- amorphous SiO2 with 2.1 OSiMe3 and 2.1 OH per nm², surface O atom (bonded to H and Si; donating an H bond to O; 3.2 Å below the surface's top heavy atom; one of 2 alike): r²SCAN ΔSCF on r²SCAN+rVV10 geometries (remark: its lab check passed, but had no case like this; one small patch, and a learned potential made the glass; the surface is metastable, as it has a lower form) O 1s XPS binding energy on the vacuum scale with single-line experimental calibration 537.10 eV, O 1s core-level shift with respect to the substrate line -0.48 eV, O 1s XPS shift due to initial-state effects, measured from the substrate's own peak -0.90 eV, O 1s core-level shift from the substrate line (final-state part only) 0.42 eV
- hydroxyl-covered monoclinic HfO2(001) with a bridging OH density of 7.6 × 10¹⁴ cm⁻², surface O atom (bonded to 2 Hf, and to Hf of the adsorbate; 0.7 Å below the adsorbate-free surface's top heavy atom) beside the adsorbed product of the step O-H* + HfCl4 → O-HfCl3* + HCl, adsorption density 0.95 nm⁻²: PBEsol ΔSCF on r²SCAN+rVV10 geometries (remark: its lab check passed, but had no case like this; the product may have lower forms) O 1s XPS peak position on a binding-energy scale zeroed at the adsorbate-free surface's vacuum level and calibrated with one measured line 535.12 eV, O 1s core-level shift with respect to the substrate line -0.29 eV